Sr3Fe2O4Cl2 in I4/mmm, neutral Sr vacancy (8-fold site), 33-atom cell; r2SCAN; electronic DOS in a window of about ±0.4 eV centered on the Fermi energy: 0.200 states/eV per atom; DOS spin polarization near EF: -58.80 %; total magnetization of the cell: 24.49 μ_B; largest single-site spin moment (m_max): 3.631 μ_B
Pt2NiCu3 in C2/m; PET-OMat-S (machine-learned potential); compression modulus: 181 GPa
Al₂Si₂O₇ in C2/m, (010) surface plane, film thickness 8.1 Å; HSE06; ionization energy: 8.75 eV
SiSe in Cmc21, sheet, 2 layers; r2SCAN+D4; hole effective mass (harmonic mean over directions): 1.018 m₀
Fe₈NiGa₃ in P1, dopants on nearby sites; r2SCAN (remark: doubtful: the cells may differ in a second way, such as a distortion that only some of them made, so their differences needn't come from the stated change); binding energy Eb of the defect pair (negative for attraction): -0.175 eV
BaWN₃ in C2/m, (010) surface plane, film thickness 3.9 Å; PBEsol; conduction band minimum below the vacuum level: 2.22 eV
In₂AlNAs₂ in P3m1, (112̄0) surface plane, film thickness 7.9 Å; HSEsol (remark: doubtful: it includes the strain energy of another functional's geometry); specific surface energy: 0.53 J/m²
Zr2VCo3 in R-3m; HSE12s; V/N: 13.9 Å^3/atom
InGaSSe in P2/m, Mg substituting for In, 1 in 8; WC (remark: doubtful: it includes the strain energy of another functional's geometry); energy of substitution: -0.29 eV
Bi2Se3 in R-3c, (0001) surface, 13.0 Å film; MS-PBEl; conduction band minimum below the vacuum level: 3.78 eV
CaAuInGa in C2/m, (100) surface plane, film thickness 10.4 Å; LDA; WF: 3.36 eV
Sr₂MgBi₂ in Cmc2₁, (110) surface plane, film thickness 4.7 Å; optB88-vdW (remark: doubtful: it includes the strain energy of another functional's geometry); specific surface energy: 0.74 J/m²